Simulation summary

| formula | case | functional | remark | result |
|---|---|---|---|---|
| surface reaction WOF₄_ad → WF₄_ad + O_ad on Si-terminated WSi₂(112) (tetragonal phase) in the presence of 5.6 coadsorbed I per nm² | surface cell area 1.24 nm² | harmonic transition-state theory on r²SCAN+rVV10//rev-vdW-DF2 | the same calculation in rev-vdW-DF2 missed its lab check on clean surfaces' barriers; the surface itself rearranges; the layer has a lower arrangement that the search missed; the layer rearranges into a higher form than its reference, and a lower one may exist; may include a further rebuilding of the surface; DFT didn't follow the whole path; may be too fast, as any rise to the separated fragments isn't counted | log10 of the forward rate constant in s⁻¹ at 200 °C -14.9; log10 of the forward rate constant in s⁻¹ at 300 °C -10.2; log10 of the forward rate constant in s⁻¹ at 400 °C -6.9 |
| step in which adsorbed Ir(CH₂CHCH₂)₂ and adsorbed O react to give adsorbed Ir(CH₂CHCH₂)(CH₂CCH₂) and adsorbed OH on Ir(111) | - | harmonic transition-state theory on optB88-vdW//rev-vdW-DF2 | the same calculation in rev-vdW-DF2 missed its lab check on barriers | log₁₀(k1/s⁻¹), forward step, per site with θ = 1 for each adsorbed reactant, T = 200 °C 1.3; log₁₀(k1/s⁻¹), forward step, per site with θ = 1 for each adsorbed reactant, T = 300 °C 3.3; log₁₀(k1/s⁻¹), forward step, per site with θ = 1 for each adsorbed reactant, T = 400 °C 4.8; log10 of the site-normalized backward rate constant in s⁻¹ at unit coverages, 300 °C 3.3 |
| dissociation of adsorbed Pt(CH₃)₂(CO)₂ into adsorbed Pt(CH₂)(CH₃)(CO)₂ and H on Pt(111) | - | harmonic transition-state theory on rev-vdW-DF2 | this method missed its lab check on barriers | log10 of the forward rate constant in s⁻¹ at 200 °C 4.7; log10 of the forward rate constant in s⁻¹ at 300 °C 6.1; log10 of the forward rate constant in s⁻¹ at 400 °C 7.1; log10 of the probability of reaction per surface impingement from the gas at 300 °C 0.0 |
| SiH₂(CH₃)₂* → SiH₂CH₃* + CH₃* on W(110) | - | harmonic transition-state theory on r²SCAN+rVV10//rev-vdW-DF2 | the same calculation in rev-vdW-DF2 missed its lab check on barriers; it probably has a faster way to split | log10 of the forward rate constant in s⁻¹ at 200 °C 8.5; log10 of the forward rate constant in s⁻¹ at 300 °C 9.3; log10 of the forward rate constant in s⁻¹ at 400 °C 9.9; log10 of the site-normalized backward rate constant in s⁻¹ at unit coverages, 300 °C 2.6; log10 of the probability of reaction per surface impingement from the gas at 300 °C 0.0 |
| reaction Ni(acac)2* → Ni(acac)* + acac* on Al-terminated NiAl(100) | acac: acetylacetonate | harmonic transition-state theory on r²SCAN+rVV10//rev-vdW-DF2 | the same calculation in rev-vdW-DF2 missed its lab check on barriers | log10 of the forward rate constant in s⁻¹ at 200 °C 8.0; log10 of the forward rate constant in s⁻¹ at 300 °C 8.8; log10 of the forward rate constant in s⁻¹ at 400 °C 9.4; log10 of the site-normalized backward rate constant in s⁻¹ at unit coverages, 300 °C 3.6; log10 of the probability of reaction per surface impingement from the gas at 300 °C 0.0 |
| SiCl₄* → SiCl₃* + Cl* step on Si-terminated CoSi₂(111) at a CH₂CHCH₂ precoverage of 6.3 nm⁻² | surface cell area 1.12 nm² | harmonic transition-state theory on RPBE//rev-vdW-DF2 | the surface itself rearranges; the barrier may be too high, as the path starts above the reactants' lowest state; the layer rearranges into a higher form than its reference, and a lower one may exist; the search may have missed a lower arrangement of the layer; the barrier may be too low, as DFT didn't follow the whole path; may be too fast, as any rise to the separated fragments isn't counted; the reactant is unbound in this method, so this means little | log10 of the forward rate constant in s⁻¹ at 200 °C -20.1; log10 of the forward rate constant in s⁻¹ at 300 °C -14.4; log10 of the forward rate constant in s⁻¹ at 400 °C -10.3 |
| MoOBr₄(ads) → MoOBr₃(ads) + Br(ads) on Si-terminated Mo₅Si₃(110) | - | harmonic transition-state theory on optB88-vdW//rev-vdW-DF2 | the same calculation in rev-vdW-DF2 missed its lab check on barriers | log10 of the forward rate constant in s⁻¹ at 200 °C 12.0; log10 of the forward rate constant in s⁻¹ at 300 °C 12.1; log10 of the forward rate constant in s⁻¹ at 400 °C 12.2; log10 of the site-normalized backward rate constant in s⁻¹ at unit coverages, 300 °C 1.1; log10 of the probability of reaction per surface impingement from the gas at 300 °C 0.0 |
| HCHO* → HCO* + H* on Mo(110) precovered with 2.9 (CH₃)₃CN/nm² | surface cell area 1.75 nm² | harmonic transition-state theory on rev-vdW-DF2 | this method missed its lab check on clean surfaces' barriers | log10 of the forward rate constant in s⁻¹ at 200 °C 10.5; log10 of the forward rate constant in s⁻¹ at 300 °C 11.0; log10 of the forward rate constant in s⁻¹ at 400 °C 11.4; log10 of the site-normalized backward rate constant in s⁻¹ at unit coverages, 300 °C 6.4 |
| reaction Ru(CH2CHCHCH2)(PhEt)* → Ru(CH2CHCHCH)(PhEt)* + H* on Ru(10-15) precovered with 11.8 H per nm² | 1.69 nm² cell, PhEt: ethylbenzene | harmonic transition-state theory on rev-vdW-DF2 | this method missed its lab check on clean surfaces' barriers; an adsorbate's ring lies on the surface, and has nearly left its metal; the barrier may be too low, as DFT didn't follow the whole path; may be too fast, as any rise to the separated fragments isn't counted | log10 of the forward rate constant in s⁻¹ at 200 °C 6.8; log10 of the forward rate constant in s⁻¹ at 300 °C 7.9; log10 of the forward rate constant in s⁻¹ at 400 °C 8.7 |
| reaction CCHCHCHC* → CHCHCHC* + C* on Mo/Si-terminated tetragonal MoSi₂(110) | - | harmonic transition-state theory on r²SCAN+rVV10//rev-vdW-DF2 | the same calculation in rev-vdW-DF2 missed its lab check on barriers | log10 of the forward rate constant in s⁻¹ at 200 °C 1.1; log10 of the forward rate constant in s⁻¹ at 300 °C 3.2; log10 of the forward rate constant in s⁻¹ at 400 °C 4.7; log10 of the site-normalized backward rate constant in s⁻¹ at unit coverages, 300 °C 2.2 |
| reaction Ni(cyclo[CCHCHCHCH])(CH2CHCH2)* → Ni(CH2CHCH2)* + cyclo[CCHCHCHCH]* on Ni-terminated δ-Ni2Si(100) (axes b < a < c) | - | harmonic transition-state theory on rev-vdW-DF2 | this method missed its lab check on barriers; an adsorbate's ring lies on the surface, and has nearly left its metal | log10 of the forward rate constant in s⁻¹ at 200 °C 7.5; log10 of the forward rate constant in s⁻¹ at 300 °C 8.4; log10 of the forward rate constant in s⁻¹ at 400 °C 9.1 |
| the reaction SiHCl3* → SiHCl2* + Cl* on Si-terminated TaSi2(10-12) precovered with 7.9 CH3 per nm² | 1.53 nm² cell | harmonic transition-state theory on RPBE//rev-vdW-DF2 | the surface itself rearranges; the layer has a lower arrangement that the search missed; the barrier may be too high, as the path starts above the reactants' lowest state; the layer rearranges into a higher form than its reference, and a lower one may exist; the barrier may be too low, as DFT didn't follow the whole path; the reactant is unbound in this method, so this means little | log10 of the forward rate constant in s⁻¹ at 200 °C -11.5; log10 of the forward rate constant in s⁻¹ at 300 °C -7.2; log10 of the forward rate constant in s⁻¹ at 400 °C -4.2 |
| the reaction SiCH3* + H* → CH4* + Si* on Sc/Si-terminated ScSi(010) (axes c < a < b) | - | harmonic transition-state theory on rev-vdW-DF2 | this method missed its lab check on barriers; only an estimate, as no saddle converged | log₁₀(k1/s⁻¹), forward step, per site with θ = 1 for each adsorbed reactant, T = 200 °C 2.0; log₁₀(k1/s⁻¹), forward step, per site with θ = 1 for each adsorbed reactant, T = 300 °C 4.0; log₁₀(k1/s⁻¹), forward step, per site with θ = 1 for each adsorbed reactant, T = 400 °C 5.4; log10 of the site-normalized backward rate constant in s⁻¹ at unit coverages, 300 °C 0.1 |
| elementary step Ni(PF₃)₂* → Ni(PF₃)* + PF₃* over (Ni,Si)-terminated NiSi(010) indexed with b < a < c | - | harmonic transition-state theory on RPBE//rev-vdW-DF2 | - | log10 of the forward rate constant in s⁻¹ at 200 °C 7.9; log10 of the forward rate constant in s⁻¹ at 300 °C 8.7; log10 of the forward rate constant in s⁻¹ at 400 °C 9.3; log10 of the site-normalized backward rate constant in s⁻¹ at unit coverages, 300 °C 2.7 |
| SiH₃Cl* → SiH₃* + Cl* step on Si-terminated Mo₃Si(110) at a PF₃ precoverage of 3.7 nm⁻² | surface cell area 1.35 nm² | harmonic transition-state theory on optB88-vdW//rev-vdW-DF2 | the same calculation in rev-vdW-DF2 missed its lab check on clean surfaces' barriers; the layer rearranges into a higher form than its reference, and a lower one may exist | log10 of the forward rate constant in s⁻¹ at 200 °C 8.2; log10 of the forward rate constant in s⁻¹ at 300 °C 8.9; log10 of the forward rate constant in s⁻¹ at 400 °C 9.5; log10 of the site-normalized backward rate constant in s⁻¹ at unit coverages, 300 °C 8.3; log₁₀ of the reaction probability per gas-surface collision at 300 °C, without blocking by the layer -1.4 |
| reaction Ti(CH3CH(CH3)O)* → Ti(CH3CH(CH2)O)* + H* on Si/Ti-terminated Ti5Si3(0001) | - | harmonic transition-state theory on r²SCAN+rVV10//rev-vdW-DF2 | the same calculation in rev-vdW-DF2 missed its lab check on barriers; run without spin, with rev-vdW-DF2's change with spin added; the program warned about an electronic state | log10 of the forward rate constant in s⁻¹ at 200 °C 7.5; log10 of the forward rate constant in s⁻¹ at 300 °C 8.3; log10 of the forward rate constant in s⁻¹ at 400 °C 9.0; log10 of the site-normalized backward rate constant in s⁻¹ at unit coverages, 300 °C -5.8 |
| the reaction AlI3* → AlI2* + I* on Al-terminated θ-CuAl2(001) precovered with 1.1 iPr-amd per nm² | 1.83 nm² cell, iPr-amd: N,N'-diisopropylacetamidinate | harmonic transition-state theory on optB88-vdW//rev-vdW-DF2 | the same calculation in rev-vdW-DF2 missed its lab check on clean surfaces' barriers; the surface itself rearranges; the layer rearranges into a higher form than its reference, and a lower one may exist; may be too fast, as any rise to the separated fragments isn't counted | log10 of the forward rate constant in s⁻¹ at 200 °C 10.1; log10 of the forward rate constant in s⁻¹ at 300 °C 10.6; log10 of the forward rate constant in s⁻¹ at 400 °C 10.9; log₁₀ of the reaction probability per gas-surface collision at 300 °C, without blocking by the layer 0.0 |
| C₂H₅* → CH₃CH* + H* on the Si/Ti-terminated C54-TiSi₂(131) surface (lattice parameters a < b < c) | - | harmonic transition-state theory on r²SCAN+rVV10//rev-vdW-DF2 | the same calculation in rev-vdW-DF2 missed its lab check on barriers | log10 of the forward rate constant in s⁻¹ at 200 °C 6.0; log10 of the forward rate constant in s⁻¹ at 300 °C 7.1; log10 of the forward rate constant in s⁻¹ at 400 °C 8.0; log10 of the site-normalized backward rate constant in s⁻¹ at unit coverages, 300 °C 5.5 |
| the reaction RuO4* → RuO3* + O* on Ru/Si-terminated CsCl-type RuSi(110) precovered with 4.1 N(CH3)2 per nm² | 0.97 nm² cell | harmonic transition-state theory on optB88-vdW//rev-vdW-DF2 | the same calculation in rev-vdW-DF2 missed its lab check on clean surfaces' barriers; the surface itself rearranges; the layer rearranges into a higher form than its reference, and a lower one may exist; an adsorbed state may be short-lived; only an estimate, as no saddle converged; may be too fast, as any rise to the separated fragments isn't counted | log10 of the forward rate constant in s⁻¹ at 200 °C -1.9; log10 of the forward rate constant in s⁻¹ at 300 °C 0.8; log10 of the forward rate constant in s⁻¹ at 400 °C 2.7 |
| HfSi(210) surface reaction CH₃I* → CH₃* + I* (Si-terminated slab, cell edges b < c < a) | - | harmonic transition-state theory on optB88-vdW//rev-vdW-DF2 | the same calculation in rev-vdW-DF2 missed its lab check on barriers | log10 of the forward rate constant in s⁻¹ at 200 °C 6.7; log10 of the forward rate constant in s⁻¹ at 300 °C 7.7; log10 of the forward rate constant in s⁻¹ at 400 °C 8.4; log10 of the site-normalized backward rate constant in s⁻¹ at unit coverages, 300 °C -0.2; log10 of the probability of reaction per surface impingement from the gas at 300 °C 0.0 |
| transfer of one hydrogen atom from a ligand of adsorbed Co(acac)3 onto the Co(0001) surface to leave adsorbed Co(CH₃C(O)CHC(CH₂)O)(acac)2 | acac: acetylacetonate | harmonic transition-state theory on RPBE//rev-vdW-DF2 | close to its periodic image, so may depend on the cell's size; the barrier may be far too high, as the path may not begin at the reactant's lowest pose; it probably has a faster way to split; the reactant is unbound in this method, so this means little | log10 of the forward rate constant in s⁻¹ at 200 °C 4.5; log10 of the forward rate constant in s⁻¹ at 300 °C 5.9; log10 of the forward rate constant in s⁻¹ at 400 °C 6.9 |
| reaction Sc(Me-amd)Cp2* → Sc(CH3NC(CH3)NCH2)Cp2* + H* on Al/Sc-terminated Al3Sc(111) precovered with 6.9 H per nm² | 2.03 nm² cell, Me-amd: N,N'-dimethylacetamidinate | harmonic transition-state theory on RPBE//rev-vdW-DF2 | the search may have missed a lower arrangement of the layer; may be too fast, as any rise to the separated fragments isn't counted; the reactant is unbound in this method, so this means little | log10 of the forward rate constant in s⁻¹ at 200 °C -2.0; log10 of the forward rate constant in s⁻¹ at 300 °C 0.4; log10 of the forward rate constant in s⁻¹ at 400 °C 2.1 |
| reaction Al(C2H5)3* → Al(C2H5)2* + C2H5* on Al-terminated γ-TiAl(110) precovered with 17.5 Al per nm² | surface cell area 1.37 nm² | harmonic transition-state theory on r²SCAN+rVV10//rev-vdW-DF2 | the same calculation in rev-vdW-DF2 missed its lab check on clean surfaces' barriers; no saddle was found on the path; the slab's lower magnetic state isn't used; may be too fast, as any rise to the separated fragments isn't counted | log10 of the forward rate constant in s⁻¹ at 200 °C 12.0; log10 of the forward rate constant in s⁻¹ at 300 °C 12.2; log10 of the forward rate constant in s⁻¹ at 400 °C 12.4; log10 of the probability of reaction per surface impingement from the gas at 300 °C 0.0 |
| reaction AlH3(N(CH3)3)* → AlH2(N(CH3)3)* + H* on Al/Rh-terminated RhAl(110) precovered with 5.9 Cl per nm² | surface cell area 1.01 nm² | harmonic transition-state theory on rev-vdW-DF2 | this method missed its lab check on clean surfaces' barriers; the layer rearranges into a higher form than its reference, and a lower one may exist; may be too fast, as any rise to the separated fragments isn't counted | log10 of the forward rate constant in s⁻¹ at 200 °C 11.7; log10 of the forward rate constant in s⁻¹ at 300 °C 12.0; log10 of the forward rate constant in s⁻¹ at 400 °C 12.1; log₁₀ of the reaction probability per gas-surface collision at 300 °C, without blocking by the layer 0.0 |